[PBE0-D3(BJ)/SMD//B3LYP-D4] aqueous peracetic acid oxidation of Si–H in Si(SiH₃)₂F-H with HF present, a cluster model of Si, 3 additional explicit water molecules, 1 M preassociated etchant, stepwise oxidation (remark: this method missed its lab check; the change with temperature is unreliable): log10 k (Eyring, per bond, k in s⁻¹, 80 °C, 1 M preassociated etchant) = -0.5